r2SCAN with a full core hole run on amorphous In-Ga-Zn oxide (In:Ga:Zn = 2:1:2), O atom (of a hydroxyl; neighbours Zn at 1.94 Å (which has 4 O), In at 2.06 Å (5 O); H at 0.979 Å; 0.98 Å from the defect) at interstitial H (charge +1; as a hydroxyl; nearest metals Zn at 2.5 Å, Zn at 2.5 Å, Zn at 2.5 Å, In at 2.6 Å and In at 2.7 Å) (remark: such values missed their lab check; a learned potential made the glass; the structure isn't a minimum in HSE06) finished: O K-edge onset energy relative to that of the same atom in the defect-free cell = 1.20 eV, O K-edge absorption centroid shift relative to the same atom without the defect = 1.05 eV
rev-vdW-DF2//r2SCAN+rVV10 run on Cu (111), bare, reaction EtI → I* + C2H5* (EtI = iodoethane), 0.88 nm² periodic slab model (remark: r2SCAN+rVV10 missed its lab check on barriers) finished: energy barrier with respect to the adsorbed state = 0.34 eV, E_TS relative to the separated reactants = -0.32 eV
r2SCAN+rVV10 on rescaled rev-vdW-DF2 geometries run on substitutional Ni at the Rh site 2.3 Å below the Al/Rh-terminated RhAl(110) surface (remark: the same calculation in rev-vdW-DF2 missed its lab check on pure metals) finished: substitutional formation energy referenced to ferromagnetic solid Ni and to solid Rh = 1.03 eV, E_seg (vs. equivalent site 4.3 Å deep, negative when this site is preferred) = -0.21 eV
hybrid DFT (HSE06) run on interstitial H near the Si(001)/HfO₂ interface, 0.3 Å into the Si from interface 1, the upper (001) face of Si against HfO2, bonded to 1 O at charge +1, bonded to 2 Hf at charge -1, Fermi level at the VBM of Si, against H2 molecules (remark: one site in one model; a lower state of another sort isn't counted; not checked against measurements) finished: defect formation energy in charge state 0 = 1.92 eV
DFT (r2SCAN) run on polar orthorhombic (Pca21) HfO2 with Al on 12.5% of the cation sites and compensating vacancies on 3.12% of the O sites, with the dopants clustered on neighbouring sites, stress-free, Hf28Al4O62 cell, single domain, axis 1 the long one and 3 along the polarization as counted from fluorite (remark: not checked against measurements) finished: 33 component of the piezoelectric stress tensor e = -1.41 C/m2, 31 component of the piezoelectric stress tensor e = -1.69 C/m2, 32 component of the piezoelectric stress tensor e = -1.05 C/m2, 15 component of the piezoelectric stress tensor e = -0.28 C/m2, 24 component of the piezoelectric stress tensor e = 0.45 C/m2
r2SCAN+rVV10 run on amorphous InGaZnO₄ surface at a coverage of 6.9 OH per nm², C atom (in C5H8InO3; bonded to H and 2 C) of the adsorbed product of the step O-In(acac)2* + H2O → O-In(OH)(acac)* + Hacac (earlier: In(acac)3 binds at O-H and loses acac as Hacac), adsorbate coverage of 0.86 per nm² (remark: one small patch, and a learned potential made the glass; the surface is metastable, as it has a lower form; the product may have lower forms) finished: internuclear distance of the carbon-hydrogen bond = 1.08 Å, lower end of the C–C bond-length range = 1.39 Å, maximum bond distance r_max(C–C) = 1.40 Å, vertical distance above the highest heavy atom of the adsorbate-free surface = 1.1 Å
HSE06 ΔSCF on r2SCAN+rVV10 geometries run on H-capped Si(111) with H bonded 1:1 to the top-layer Si atoms finished: interior Si 2p3/2 BE (depth ≈ 4 Å, vs. E_vac, one-point calibration to experiment) = 104.06 eV
ωB97M-V without VV10//ωB97X-D3(BJ) run on gaseous RhI(CO)3, name: tricarbonyliodorhodium finished: dipole moment μ = 3.19 D